Computed values

1. LaScGe2O7 (C2): r2SCAN meta-GGA (remark: without LO-TO splitting) highest-frequency Γ mode without LO–TO splitting 845 cm⁻¹
2. trigonal Sr3Ga3Ge2SbO14 (P321, No. 150): HSE06 hybrid DFT lattice constant a 8.399 angstrom, unit cell dimension c 5.128 angstrom, ρ_calc 5.104 g/cm³, mean nearest-neighbour distance 1.892 angstrom
3. MgHfO3 (R-3): AM05 B0 156 GPa
4. orthorhombic Ag-Cu-Pd-Sn compound Ag3CuPd2Sn2 (Amm2, No. 38): DFT (PBEsol) atomic volume 17 Å³ per atom
5. Al5NAs4 (R3m): BEEF-vdW atomic volume 21 Å³ per atom
6. trigonal In2GaPBi2 (P3m1, No. 156): DFT (PBEsol) formation energy per atom 0.0 eV atom⁻¹
7. tetragonal Sc-Zr-Ru-Au compound ScZrRuAu (P4mm, No. 99): r2SCAN meta-GGA atomic volume 18 Å³ per atom
8. orthorhombic Y2Sc2GaN5 (yttrium scandium gallium nitride) (Immm, No. 71): DFT (PBEsol) atomic volume 12 Å³ per atom